DFT results

compound & symmetry & case & method & remark & result \\
\hline
(11-20)-oriented GaIn2ScN4 surface & R-3m & thickness t = 4.8 Å & r2SCAN0 & doubtful: the step to a band edge, which was taken from another method's bands, may not hold here & VBM depth below vacuum 5.0 eV \\
2H-MoS2 & P63/mmc & neutral H interstitial, under +2.4% of biaxial strain in the (0001) plane, 24-atom cell, Mo-rich & LDA & doubtful: it includes the strain energy of another functional's geometry & formation energy 1.2 eV \\